interstitial Li atom in amorphous hydrogenated silicon carbonitride, a-SiCN:H, containing 39 at.% H, q = 0, ensemble mean over amorphous models, lowest-energy site in each / r²SCAN (remark: this method missed its lab check; the glass is a bond-switching model; charge or spin leaves the guest in some cells) / separation of the lithium atom from its closest neighbor: 1.98 Å
hexagonal NbSi₂ (space group P6₂22, no. 180), Nb vacancy (V_Nb) / GGA-PBEsol (remark: the same calculation in r2SCAN missed its lab check on diffusion in compounds; a lower path may exist) / activation energy for migration within the ab plane: 4.79 eV / Ea for diffusion in the a–b plane, formation energy included, stoichiometric material at 300 °C: 7.29 eV / migration barrier along c: 4.79 eV / c-axis diffusion activation energy Q, E_f + Em, stoichiometric composition at 300 °C: 7.29 eV
α-cristobalite SiO2(101) with 4.9 Si-H per nm², etch step (*O)3SiH + HF(g) + HF(g) → (*O)2SiHF + *OH + HF(g) (HF breaking the Si-O back bond, with a second HF as the proton's relay), 1.63 nm² cell / r2SCAN+rVV10 / calculated initial thin-slab band gap including surface states: 7.39 eV / calculated Eg of the thin slab at the TS, surface states included: 7.04 eV / calculated thin-slab E_gap incl. surface states after reaction and desorption of any volatile product: 7.25 eV
MoOF + Cl channel of gas-phase MoOFCl dissociation / PBE0-D3(BJ)//ωB97X-D3(BJ) (remark: not checked against measurements) / 0 K bond dissociation energy: 4.32 eV
bare W(110), tetrakis(dimethylamido)hafnium adsorbed on a full inhibitor layer of hexafluoroacetylacetone (enol) (bound by Hhfac → C5HO2F6* + ½ H2; 2.0 per nm²), less one molecule per cell,, 1.48 nm² cell / transition-state theory on r2SCAN+rVV10 (remark: not checked against measurements; with estimated vibrations) / activation energy for molecular desorption from the Arrhenius equation at 250 °C: 1.52 eV / log10 of the pre-exponential factor for molecular desorption in s⁻¹ at 250 °C: 23.7 / lg(k_des/s⁻¹), molecular desorption, T = 150 °C: 5.6 / lg(k_des/s⁻¹), molecular desorption, T = 250 °C: 9.0 / lg(k_des/s⁻¹), molecular desorption, T = 350 °C: 11.4
reaction MoCp2* → Mo(Cp)* + (Cp)* on Mo/N-terminated β-Mo2N(001) / rev-vdW-DF2 (remark: this method missed its lab check) / activation energy from the adsorbed reactant: 0.51 eV
monoclinic InGaZnO₄ (space group P2/m, no. 10), S-for-O substitution (S_O), Ga and Zn ordered in rows, charge +3, spin 1/2, on the O site with 3 In and 1 Zn at a mean 2.12 Å, about C1 symmetry, nucleus: O with 2 Zn at 1.85 to 1.97 Å and 1 Ga at 1.86 Å, 3.37 Å from the atom with the most spin / DD-PBE0 on HSE06 geometries (remark: this charge is never the stable one) / isotropic hyperfine parameter a for ¹⁷O: -10.9 MHz / A_dip(¹⁷O) (A∥ = A_iso + 2A_dip): -6.11 MHz / ¹⁷O NQCC: 4.24 MHz / spin-up minus spin-down electron count in the atom's Voronoi cell: 0.036 electrons
NbOF(OH)₄²⁻ ion in water solution, S = 0 state in an octahedral environment / B3LYP-D4/C-PCM with no outer waters / Nb–F bond distance: 2.146 Å / r(Nb-oxo): 1.773 Å / length of the shortest Nb–OH bond: 2.018 Å / Nb–OH bond length (max): 2.068 Å
cubic Al₃Sc (space group Pm3̄m, no. 221), Clᵢ diffusion / r2SCAN+rVV10 on rescaled r2SCAN geometries (remark: not checked against measurements) / classical energy barrier to three-dimensional migration (no ZPE): 0.50 eV / 3D diffusion barrier with r2SCAN zero-point correction: 0.51 eV
monoclinic CoGe, r2SCAN-optimized geometry with lattice parameters b < c < a / HSE06 + Boltzmann transport with a constant mean free path (remark: the same calculation in r2SCAN missed its lab check; so anisotropic that a polycrystal's value can lie far from the mean) / apparent charge-carrier density from the modulus of the mean Hall constant at 295 K: 23.1 ×10²² cm⁻³ / 295 K Hall mobility per nm of MFP: 0.221 cm2/V·s
MoOBr₂ on O-precovered Mo(110) (8.0 O/nm²), surface cell area 1.12 nm² / rev-vdW-DF2 (remark: this method missed its lab check on clean surfaces) / surface binding energy of the adsorbate, Eb (negative if bound): -3.97 eV
pristine ruthenium (0001) substrate, surface Ru atom (bonded to 9 Ru, and to Co of the adsorbate; level with the adsorbate-free surface's top heavy atom; one of 3 alike) beside the adsorbed product of the step Co(C5H5)(CO)* → Co(C5H5)* + CO* (earlier: CoCp(CO)2 dissociates at its bond to CO), 0.99 nm⁻² coverage / r2SCAN+rVV10 (remark: not fully relaxed in its magnetic state; may be in another magnetic state; the product may have lower forms) / length of the shortest ruthenium–ruthenium bond: 2.56 Å / maximum bond distance r_max(Ru–Ru): 2.90 Å / length of the Ru-Co bond to the adsorbed species: 2.39 Å
fluorine interstitial (F_i) in amorphous In-Zn oxide with In:Zn = 1:5, fluoride site at q = -1, F–Zn bond lengths 1.98 and 1.98 Å, Fermi level at the CBM, referenced to ½F₂ / HSE (remark: a learned potential made the glass; not checked against measurements; one site in one model) / defect formation energy, q = -1: -3.12 eV
cubic CdS (space group F4̄3m, no. 216), twin lamella with a thickness of 3d (d = interplanar spacing) on (111), two-interface total / HSE06 on r2SCAN geometries / potential energy offset for electrons across the fault, cation-face side minus anion-face side: 0.078 eV
aqueous cleavage of the Ti-N bond of Ti(NH2)3-NHTi(NH2)3 (a cluster model of a nitrogen-rich nitride of Ti) by HF2⁻, 3 additional explicit waters, etchant concentration 1 mol/L, via initial coordination of the entering group to the metal / PBE0-D3(BJ)/SMD//B3LYP-D4 (remark: this method missed its lab check; includes the metal's uptake of water; the metal may hold too few waters; forms with a further bridge, which can be much lower, were left out) / relative Gibbs energy of the pre-reactive complex (25 °C, separated reactants as zero): -321.1 kJ/mol / activation free energy from the separated reactants to the first transition state (Ti–F bond formation) at 25 °C: -300.0 kJ/mol / free energy at 25 °C of the intermediate with the bond unbroken and a new non-aqua ligand on the metal centre, relative to the isolated reactants: -338.9 kJ/mol / ΔG‡(TS2) with respect to the separated reactants for Ti–N bond scission at 25 °C: -307.1 kJ/mol / Gibbs energy ΔG of the post-reactive complex relative to the reactants at infinite separation (25 °C): -363.9 kJ/mol
8-formula-unit cell of α-PbO₂-phase TiO₂ containing 2 Y and 1 Mo in place of Ti atoms, minimum-energy configuration among those examined, at zero applied stress / r2SCAN+rVV10 (remark: this method missed its lab check; the α-PbO2-type cell is partly reconstructed; these methods wrongly put other TiO2 phases below rutile; the α-PbO2-type cell's phonons weren't tested) / relative energy (rutile = 0): -203.0 meV per formula unit
the gas-phase dissociative electron attachment e⁻ + WCl5(C2H4) → WCl4(C2H4)⁻ + Cl / r2SCAN-D4//ωB97X-D3(BJ) (remark: not checked against measurements) / minimum energy thermochemically required for the reaction at 0 K: -0.49 eV
gas-phase dissociative ionization e⁻ + InH2Ph → InH2⁺ + Ph + 2 e⁻ / PBE0-D3(BJ)//ωB97X-D3(BJ) (remark: not checked against measurements) / minimum energy thermochemically required for the reaction at 0 K: 9.77 eV
H-precovered InN(0001), reaction GaCH3(g) + H* → GaH(CH3)* (insertion in a surface bond) at a surface In atom, three out of four top-layer atoms carry H, 1.30 nm² simulation cell / rev-vdW-DF2//r2SCAN+rVV10 (remark: not checked against measurements) / ΔE‡ (from the adsorbed state): 0.87 eV / TS energy vs. separated reactants: -1.29 eV / reverse activation energy: 0.34 eV
gas-phase reaction [BeCl2]2 → 2 BeCl2 / a collision-limit estimate on ωB97M-V//PBE0-D3(BJ) (remark: not checked against measurements) / upper bound on log10(k∞/s⁻¹) at 200 °C: 5.5 / upper bound on log10(k∞/s⁻¹) at 300 °C: 7.5 / upper bound on log10(k∞/s⁻¹) at 400 °C: 8.9
surface pair a-Si₃N₄ (NH₂ at 4.3 nm⁻², NH at 4.3 nm⁻²) versus a-SiO₂ (OH at 4.1 nm⁻²), initial uptake of HfCl4 with no inhibitor, 10 Pa precursor partial pressure / transition-state theory on optB88-vdW//r2SCAN+rVV10 (no better than guessing on published processes) (remark: r2SCAN+rVV10 missed its lab check on sticking probabilities; first steps on ideal surfaces, not a film's selectivity; one patch of a glass that a learned potential made; the slab has a lower form; this approach missed its lab check on selectivity; uptake on Si3N4 may be too high) / log10[uptake rate on Si₃N₄ / uptake rate on SiO₂] at 150 °C: 0.0 / log10[uptake rate on Si₃N₄ / uptake rate on SiO₂] at 250 °C: 0.0 / log10[uptake rate on Si₃N₄ / uptake rate on SiO₂] at 350 °C: 0.1
pair of neutral Cr and Re atoms in vacuum, lowest-energy electronic solution found, vs. two non-interacting atoms / scalar-relativistic PBE0 (remark: not checked against measurements; lacks spin-orbit coupling, which matters here) / pair potential V(r) at r = 1.6 Å: 2.858 eV / pair potential V(r) at r = 1.8 Å: 0.196 eV / pair potential V(r) at r = 2 Å: -0.726 eV
symmetric tilt grain boundary on the (115) plane about the [11̄0] axis in MoSi₂ (C11b structure) / RPBE (remark: not checked against measurements) / grain boundary formation energy: 1.866 J/m^2
EtSH adsorbed on bare InP(110), coverage 0.68 per nm², intact / RPBE-D3//r2SCAN+rVV10 (remark: the same calculation in r2SCAN+rVV10 missed its lab check) / adsorption energy, negative when adsorption is favourable: -0.88 eV